Calculated properties

Compound	Symmetry	Case	Theory	Net moment [μB/atom]
RbAmO2F2	R-3m	+2.25% biaxial strain in the (11-20) plane	DFT (PBEsol)	0.67
InCoF6 (indium cobalt fluoride)	R-3, #148	-	rMS-RPBEl	0.50
Ni3Pd2PtMnFe	Pm, #6	at a pressure of 4.5 GPa	DFT (r2SCAN)	1.24
Mn3Co4Ge	P4/mmm	-	WC	1.64
intermetallic UNiSn5	P4/mmm, #123	-	hybrid DFT (HSE06)	0.38
Cs2CuNiCl6 (cesium copper nickel chloride)	P-3m1, #164	in the Rb2CuNiCl6 lattice	DFT (PBEsol)	0.20
intermetallic Ta2FeCu	P4/mmm, #123	-	AM05	0.22
ZrVSnS6 (zirconium vanadium tin sulfide)	P3m1, #156	-	rev-vdW-DF2	0.11